When interstitial O in amorphous In-Zn-O with an In/Zn atomic ratio of 5/1 (avg. over sites) is calculated with HSE06 + transition-state theory with r²SCAN prefactors (remark: a learned potential made the glass; not checked against measurements; it may sooner change its charge at most sites; a lower hop is often missed), the lg of the lowest-barrier O-O bond exchange rate to another O pair in s⁻¹, charge 0, at 100 °C is -7.0, the lg of the lowest-barrier O-O bond exchange rate to another O pair in s⁻¹, charge 0, at 250 °C is -1.3 and the lg of the lowest-barrier O-O bond exchange rate to another O pair in s⁻¹, charge 0, at 400 °C is 2.0.
We ran r²SCAN on HSE06 geometries on substitutional sulfur adjacent to substitutional sulfur in diamond cubic Si (charge +1, spin 1/2, about D3d symmetry, nucleus: Si with 4 Si at 2.35 to 2.36 Å, 4.51 Å from the atom with the most spin, mean of 6 alike) (remark: probably depends on the cell's size; sensitive to the k-mesh) and found that its spin density integrated over the atom's Voronoi cell is 0.001 electrons.
We ran HSE06 hybrid DFT on diffusion of phosphorus-site arsenic via phosphorus vacancies in cubic GaP (path: the lowest for long-range travel, charge -1) (remark: a rival form or path lies close; not checked against measurements) and found that its lowest principal value of the migration dipole tensor, P_saddle − ⟨P_ground⟩ with the ground state averaged over its orientations (positive when it dilates the lattice) is -6.4 eV, its middle principal value of the elastic dipole difference between the transition state and the orientational average of the ground state, positive for expansion is 4.7 eV and its ΔP_max, largest principal elastic dipole of the transition state after subtracting the orientation-averaged ground-state dipole (positive for dilatation of the crystal) is 14.6 eV.
When an O atom (bonded to 3 In and 1 Ga at 1.89 to 2.28 Å) in amorphous ternary oxide containing indium and gallium in a mole ratio of 3 to 1 (defect-free, melt-quenched sample 6) is calculated with LAK on r²SCAN geometries (remark: such values missed their lab check; a learned potential made the glass), the ¹⁷O quadrupolar coupling constant C_Q is 1.52 MHz.